DFT results

r2SCAN run on ZnO (hexagonal, P63mc) with 6.25% Ti occupancy on the Zn site (2.6×10²¹ cm⁻³), periodic dopants in charge state q = 0, undoped lattice parameters from r2SCAN, w/o SOC (remark: the same calculation in HSE06 missed its lab check) finished: computed ΔEg on doping (host-like band edges) = 0.017 eV